DFT results

Compound & Symmetry & System & Method & Remark & Total spin moment per cell [Bohr magnetons] & Maximum local spin moment [Bohr magnetons] \\
\hline
Mg2SiO4 & P-3m1 & Sb_Si center, 1 in 6 & r2SCAN+rVV10 & - & 1 & 0.246 \\
orthorhombic LaYO3 & - & Ba_Y center, 25% Ba & SCAN+rVV10 & - & 1 & 0.470 \\
Mg2ZrO4 & I41/amd & Na_Mg center, 1 in 8 & r2SCAN+D3(BJ)-ATM & - & 1 & 0.148 \\
CuAlTe2 & I-42d & Ti substituting for Cu, 1 in 8 & HSE06 & - & 3 & 1.709 \\
Bi2MoO6 & P42/mnm & Sn_Bi center, 25% Sn & PBEsol & - & 0.964 & 0.289 \\
Mg2CoWO6 & R3 & neutral Li interstitial, 40-atom cell & OFR2 & - & 11 & 2.524 \\
Fr2LiYAt6 & I4/mmm & Te_At center, 1 in 18 & r2SCAN+D3(BJ) & - & 1 & 0.462 \\
CdHgZn4S6 & P3m1 & neutral H_i center, 36-atom cell & HSE06 & doubtful & 0.500 & 0.119 \\
Cs2LiMnH6 & P-3 & neutral He interstitial, 30-atom cell & PBEsol & - & 6 & 2.048 \\
V2SiO5 & I41/amd & Cd_V center, 1 in 8 & LDA+U & - & 13 & 1.990 \\
Ag2HgSnS2Te2 & C2 & Tl_Hg center, 1 in 4 & AM05 & doubtful & 0.125 & 0.017 \\
NiSe2V2O10 & P-1 & neutral Ni_i center, 30-atom cell & PBEsol & - & 4 & 1.371 \\
Cs2LiCoC6N6 & Fm-3m & neutral N_C center, 32-atom cell & PBEsol & - & 1 & 0.529 \\
MgNi4O8 & R-3m & N_O center (3-fold site), 1 in 16 & PBEsol & not the ground state & 2.999 & 1.421 \\
RbAuCl4 & C2/c & Pt_Au center, 1 in 6 & r2SCAN & - & 1 & 0.512 \\
K2Li2RhO4 & C2/m & Na_Li center, 12.5% Na & PBE0 & - & 4 & 0.627 \\
Mg3Cd3S5Te & Cm & P_S center (site 3 of 5), 1 in 15 & r2SCAN & doubtful & 0.000 & 0.177 \\
HgZn3S4 & R3m & neutral V_Zn center (site 6 of 6), 48-atom cell & PBEsol & doubtful: the moment doesn't fit the electron count, so bands are partly filled on this k-mesh & 0.743 & 0.079 \\
ZrVO4 & P2/c & neutral Vac_O center (3-fold site), 24-atom cell & r2SCAN & - & 6 & 1.560 \\
CaV2O5 & P21/m & Na substituting for Ca, 1 in 4 & PBEsol & doubtful: it relaxed to a cell whose proportions differ from the given one's by over 8% & 0.014 & 0.671 \\
3R-AgInO2 & - & Mn_In center, 1 in 7 & r2SCAN & - & 4 & 3.525 \\
Ba3Ti2MnO9 & P-3m1 & neutral Ti_Ba center (site 1 of 2), 45-atom cell & r2SCAN0 & - & 11 & 2.874 \\
Ga2Al3BN6 & R3 & neutral V_Al center, 48-atom cell & optB88-vdW & - & 3 & 0.494 \\
Ag2In2S3Te & C2 & As_Te center, 20% As & HISS & - & 1 & 0.406 \\